DFT results

Task: estimate the r2SCAN result for Ba2AgIn3 [#8].
Answer: bulk modulus 34 GPa